Computed values

Compound; Symmetry; Case; Theory; Volume [Å³/atom]
Ag2CdGeTe2Se2; C2; -; LDA; 27.5
WPtCu; P4/nmm; +1% (110) biaxial strain; GGA-PBEsol; 14.1